DFT results

r2SCAN predicts that InSb (No. 119) (lattice fixed to that of GaSb) has a mean NN distance of 2.843 Å and a mean In-site bond distance (CN = 6) of 2.940 Å.
PBEsol gives 4H-Ge (No. 194) (+3% biaxial strain in (0001), no Poisson relaxation) a mean NN distance of 2.494 Å, a d$_{min}$(Ge–first shell) of 2.479 Å and a maximum distance from Ge to its first-shell neighbors of 2.518 Å.
PBEsol predicts that BiAlO$_{3}$ (No. 160) (+1.5% biaxial strain in (0001), no Poisson relaxation) has a mean NN distance of 1.955 Å, a d$_{min}$(Bi–first shell) of 2.261 Å and a maximum distance from Bi to its first-shell neighbors of 2.261 Å.
PBEsol gives zinc-blende AlP (lattice fixed to that of GaP) a mean NN distance of 2.355 Å and a mean Al-site bond distance (CN = 4) of 2.355 Å.
PBEsol gives a freestanding sheet of NbMoSe$_{2}$Te$_{2}$ (ε$_{biax}$ = -1.5% in plane) a mean NN distance of 2.616 Å, a distance between the outermost atomic planes of 3.986 Å, a d$_{min}$(Se–first shell) of 2.522 Å and a maximum distance from Se to its first-shell neighbors of 2.639 Å.
PBEsol predicts that CsSrF$_{3}$ (No. 167) (remark: doubtful) has a mean NN distance of 2.507 Å and a unit-cell edge length c of 16.18 Å.
PBEsol predicts that Ga$_{3}$AlP$_{4}$ (No. 160) (applied [1$\bar{1}$00]–[11$\bar{2}$0] shear of +6.75%) has a mean NN distance of 2.334 Å, a d$_{min}$(P–first shell) of 2.331 Å and a maximum distance from P to its first-shell neighbors of 2.387 Å.
rev-vdW-DF2 predicts that WHfSTe$_{3}$ (No. 156) (lattice fixed to that of WMoSTe$_{3}$) has a mean NN distance of 2.674 Å and a mean Hf-site bond distance (CN = 6) of 2.697 Å.
PBE gives TiSi$_{2}$O$_{6}$ (No. 21) (lattice fixed to that of Si$_{2}$GeO$_{6}$) a mean NN distance of 1.627 Å and a mean Ti-site bond distance (CN = 4) of 1.787 Å.
PBEsol predicts that InGaSe$_{3}$ (No. 12) (lattice fixed to that of InGaS$_{3}$) has a mean NN distance of 2.488 Å and a mean radius of the first coordination shell around the selenium site of 2.524 Å.
PBEsol predicts that PbSiGe$_{2}$ (No. 115) (+1% strain along the [110] axis, no transverse cell relaxation) has a mean NN distance of 2.517 Å, a d$_{min}$(Ge–first shell) of 2.460 Å and a maximum distance from Ge to its first-shell neighbors of 2.689 Å.
r2SCAN predicts that TiSiC2 (P3m1) (on the lattice of HfSiC2) has a mean NN distance of 2.008 Å and a mean Ti-site bond distance (CN = 4) of 2.088 Å.
PBEsol gives t-ZrO$_{2}$ (-1.5% biaxial strain in (001), no Poisson relaxation) a mean NN distance of 2.065 Å, a d$_{min}$(O–first shell) of 2.065 Å and a maximum distance from O to its first-shell neighbors of 2.065 Å.
PBE gives IrO2 (P42/mnm) (+1.5% biaxial strain in the (110) plane, other dimensions held) a mean NN distance of 1.995 Å, a d$_{min}$(O–first shell) of 1.981 Å and a maximum distance from O to its first-shell neighbors of 2.036 Å.
PBEsol predicts that Pd$_{2}$Co$_{2}$GeSi (No. 187) (lattice fixed to that of Pd$_{2}$Ir$_{2}$GeSi) has a mean NN distance of 2.484 Å and a mean Co-site bond distance (CN = 14) of 2.780 Å.
PBEsol gives a sheet of Ga2SeS a mean NN distance of 2.394 Å, a distance between the outermost atomic planes of 4.697 Å, an a-axis length of 3.652 Å and a mean Ga-site bond distance (CN = 4) of 2.404 Å.
PBEsol predicts that NaAg$_{2}$BiTe$_{4}$ (No. 121) (lattice fixed to that of NaAg$_{2}$SbTe$_{4}$) has a mean NN distance of 2.769 Å and a mean Bi-site bond distance (CN = 4) of 2.868 Å.
PBE predicts that AgAl$_{3}$ (No. 65) (lattice fixed to that of CuAl$_{3}$) has a mean NN distance of 2.746 Å and a mean Ag-site bond distance (CN = 12) of 2.774 Å.
PBEsol predicts that Al$_{2}$NP (No. 160) (+2.4% biaxial strain in (0001), no Poisson relaxation) has a mean NN distance of 2.050 Å, a d$_{min}$(P–first shell) of 2.277 Å and a maximum distance from P to its first-shell neighbors of 2.365 Å.
PBE predicts that TaVC2 (P-6m2) (on the lattice of TaNbC2) has a mean NN distance of 2.218 Å and a mean V-site bond distance (CN = 6) of 2.196 Å.
PBEsol predicts that TiNbSi2 (Cmmm) (+2.4% biaxial strain in the (001) plane, other dimensions held) has a mean NN distance of 2.592 Å, a d$_{min}$(Si–first shell) of 2.575 Å and a maximum distance from Si to its first-shell neighbors of 2.995 Å.
PBE+D3(BJ) predicts that Cd$_{2}$AsPTe$_{6}$ (No. 8) (+1.5% strain along the [010] axis, no transverse cell relaxation) has a mean NN distance of 2.597 Å, a d$_{min}$(Te–first shell) of 2.454 Å and a maximum distance from Te to its first-shell neighbors of 2.584 Å.
PBEsol predicts that Co$_{2}$GeSi (No. 4) (applied [001]–[010] shear of +1.5%) has a mean NN distance of 2.319 Å, a d$_{min}$(Si–first shell) of 2.295 Å and a maximum distance from Si to its first-shell neighbors of 2.822 Å.
r2SCAN gives a two-dimensional crystal of tungsten niobium telluride WNbTe4 (strained +1% along both in-plane axes) a mean NN distance of 2.779 Å, a distance between the outermost atomic planes of 4.228 Å, a d$_{min}$(Nb–first shell) of 2.763 Å and a maximum distance from Nb to its first-shell neighbors of 2.976 Å.